Calculated properties

r2SCAN on HSE06 geometries predicts that a zinc–iron defect pair (Zn(Si)–Fe(i)) in diamond cubic Si (Fd-3m, no. 227) (charge 0, spin 2, about Cs symmetry, nucleus: Si with 3 Si at 2.35 to 2.39 Å, 1 Zn at 2.47 Å and 1 Fe at 2.56 Å, 2.56 Å from the atom with the most spin, mean of 2 alike) has a ∫(ρ↑ − ρ↓) dV over the atom's Voronoi cell of 0.127 electrons.
r2SCAN on HSE06 geometries predicts that magnesium at the silicon position in 4H-SiC (4H polytype, charge +1, spin 3/2, on the quasi-cubic site of Si, about C3v symmetry, nucleus: C with 4 Si at 1.88 to 1.90 Å, 2.91 Å from the atom with the most spin, mean of 6 alike) has a ∫(ρ↑ − ρ↓) dV over the atom's Voronoi cell of 0.070 electrons.
r2SCAN on HSE06 geometries gives an aluminum–carbon defect pair (Al(Si)–C(N)) in β-Si3N4 (charge +1, spin 1/2, on the N site with 3 Si at a mean 1.73 Å, about C1 symmetry, nucleus: Si with 4 N at 1.67 to 1.96 Å, 2.86 Å from the atom with the most spin) a ∫(ρ↑ − ρ↓) dV over the atom's Voronoi cell of 0.018 electrons.
DFT-HSE06 gives a tin–oxygen defect pair (Sn(Si)–O(i)) in low quartz (SiO2) (charge +1, spin 1/2, about C1 symmetry, nucleus: Si with 4 O at 1.60 to 1.62 Å, 4.33 Å from the atom with the most spin) a ∫(ρ↑ − ρ↓) dV over the atom's Voronoi cell of 0.000 electrons.
PBEsol on HSE06 geometries gives boron at the silicon position in zircon-type HfSiO4 (charge 0, spin 1/2, about Cs symmetry, nucleus: Hf with 8 O at 2.12 to 2.31 Å, 4.42 Å from the atom with the most spin) a ∫(ρ↑ − ρ↓) dV over the atom's Voronoi cell of -0.001 electrons.
DFT-HSE06 predicts that a vacancy of Y in cubic Y2O3 (Ia-3) (charge +2, spin 3/2, on the Y site with 6 O at a mean 2.28 Å, about C2 symmetry, nucleus: Y with 6 O at 2.23 to 2.32 Å, 2.28 Å from the atom with the most spin, mean of 2 alike) (remark: the state is in doubt; the ground state is unsure) has a ∫(ρ↑ − ρ↓) dV over the atom's Voronoi cell of -0.002 electrons, a s contribution to the site's PAW-sphere spin magnetisation of -0.001 electrons, an atomic p spin population ρp (PAW sphere) of -0.001 electrons, a d-projected spin magnetization within the atom's PAW sphere of -0.004 electrons and a f-projected spin magnetization within the atom's PAW sphere of 0.001 electrons.
r2SCAN on HSE06 geometries gives a monovacancy in Ge-I (at the measured lattice, charge -2, spin 1, about C3v symmetry, nucleus: Ge with 4 Ge at 2.46 to 2.52 Å, 4.44 Å from the atom with the most spin, mean of 3 alike) (remark: the ground state is unsure; probably depends on the cell's size; sensitive to the k-mesh) a ∫(ρ↑ − ρ↓) dV over the atom's Voronoi cell of 0.020 electrons.
r2SCAN on HSE06 geometries gives a vacancy on the gallium sublattice in zincblende GaAs (F-43m, no. 216) (charge -1, spin 1, about C3v symmetry, nucleus: As with 3 Ga at 2.43 Å, 3.63 Å from the atom with the most spin) (remark: probably depends on the cell's size) a ∫(ρ↑ − ρ↓) dV over the atom's Voronoi cell of 0.021 electrons.
r2SCAN on HSE06 geometries gives a fluorine–hydrogen defect pair (F(i)–H(i)) in baddeleyite-type HfO2 (charge +1, spin 1/2, about C1 symmetry, nucleus: Hf with 7 O at 2.07 to 2.20 Å, 2.17 Å from the atom with the most spin) a ∫(ρ↑ − ρ↓) dV over the atom's Voronoi cell of -0.015 electrons.
DD-PBE0 on HSE06 geometries predicts that a nitrogen–vacancy defect pair (N(O)–V(O)) in m-ZrO2 (charge 0, spin 1/2, on the O site with 4 Zr at a mean 2.21 Å and the O site with 3 Zr at a mean 2.09 Å, about C1 symmetry, nucleus: Zr with 7 O at 2.06 to 2.28 Å, 3.39 Å from the atom with the most spin) has a ∫(ρ↑ − ρ↓) dV over the atom's Voronoi cell of 0.006 electrons.
r2SCAN on HSE06 geometries gives a vacancy–vacancy defect pair (V(Ge)–V(Si)) in zincblende SiGe (an ordered alloy, charge -1, spin 1/2, about C1 symmetry, nucleus: Si with 3 Ge at 2.47 to 2.61 Å and 2 Si at 2.78 to 2.82 Å, 4.41 Å from the atom with the most spin) (remark: the ground state is unsure; sensitive to the k-mesh) a ∫(ρ↑ − ρ↓) dV over the atom's Voronoi cell of 0.025 electrons.
PBEsol on HSE06 geometries predicts that aluminum at the lanthanum position in A-La2O3 (charge +1, spin 1/2, about Cs symmetry, nucleus: La with 7 O at 2.35 to 2.74 Å, 2.74 Å from the atom with the most spin, mean of 2 alike) has a ∫(ρ↑ − ρ↓) dV over the atom's Voronoi cell of -0.005 electrons.
DD-PBE0 on HSE06 geometries gives carbon at the oxygen position in monoclinic HfZrO4 (Pc, no. 7) (polar orthorhombic phase, Hf and Zr in alternate (001) planes, charge +3, spin 1/2, on the O site with 2 Hf and 2 Zr at a mean 2.19 Å, about C1 symmetry, nucleus: Hf with 6 O at 2.03 to 2.29 Å and 1 C at 2.26 Å, 2.26 Å from the atom with the most spin) a ∫(ρ↑ − ρ↓) dV over the atom's Voronoi cell of 0.075 electrons.
DD-PBE0 on HSE06 geometries gives Hf on In's site next to interstitial O in InGaZnO4 (P2/m) (Ga and Zn ordered in rows, charge 0, spin 1/2, on the In site with 6 O at a mean 2.19 Å, about Cs symmetry, nucleus: Hf with 7 O at 2.08 to 2.19 Å, part of the defect, 2.08 Å from the atom with the most spin) (remark: this charge is never the stable one) a ∫(ρ↑ − ρ↓) dV over the atom's Voronoi cell of -0.019 electrons.
DFT-HSE06 gives nitrogen at the oxygen position in cassiterite (SnO2) (charge +2, spin 1/2, about C1 symmetry, nucleus: Sn with 6 O at 2.04 to 2.09 Å, 4.31 Å from the atom with the most spin) (remark: this charge is never the stable one) a ∫(ρ↑ − ρ↓) dV over the atom's Voronoi cell of 0.000 electrons.
r2SCAN on HSE06 geometries gives copper at the indium position in bixbyite In2O3 (Ia-3, no. 206) (charge 0, spin 1, on the In site with 6 O at a mean 2.18 Å, about S6 symmetry, nucleus: In with 6 O at 2.13 to 2.24 Å, 3.81 Å from the atom with the most spin, mean of 6 alike) a ∫(ρ↑ − ρ↓) dV over the atom's Voronoi cell of 0.002 electrons.